According to DFT-PBEsol, Sc3InAl2N6 [P-3m1, no. 164] has a hole eff. mass (directional harmonic avg.) of 0.634 m0, a Voigt–Reuss–Hill shear modulus of 133.3 GPa, a Young's modulus (Voigt–Reuss–Hill average) of 332.4 GPa, a C11 of 425.8 GPa and a C12 of 133.8 GPa.
According to r2SCAN+D3(BJ), BeCdSSe [Pmc21, no. 26] has a hole eff. mass (directional harmonic avg.) of 0.481 m0.
According to DFT-r2SCAN, K2TiCl2I4 [C2/m, no. 12] has a hole eff. mass (directional harmonic avg.) of 0.908 m0.
According to DFT (LDA), Li2AlInSe4 [I-4] has a hole eff. mass (directional harmonic avg.) of 0.569 m0.
At the DFT-PBEsol level, Rb3K3Hg3Te2Se [Imm2, no. 44] (remark: doubtful) shows a hole eff. mass (directional harmonic avg.) of 0.604 m0.
According to DFT-r2SCAN, RbMg4P2Bi [R-3m, no. 166] has a hole eff. mass (directional harmonic avg.) of 0.249 m0.
At the vdW-DF-cx+U level, Sc2ZnO4 [R3m, no. 160] shows a hole eff. mass (directional harmonic avg.) of 0.978 m0.
At the DFT-PBEsol level, Cs2KCo3Se6 [C2/m, no. 12] (remark: doubtful) shows a hole eff. mass (directional harmonic avg.) of 1.661 m0.